rVV10 predicts that ordered ReS₁.₂₅Se₀.₇₅ [P3m1] has a ΔEf of -0.2 eV per atom. r2SCAN+SOC gives the copper zinc aluminum selenide Cu₂ZnAl₂Se₅ [Cm] (remark: doubtful: it includes the strain energy of another functional's geometry) a ΔEf of -0.8 eV per atom.